{"compound": "Cd4S2SeTe", "space_group": "P-4m2", "method": "PET-MAD-S 1.6 (machine-learned potential)", "bulk modulus B0 [GPa]": 50}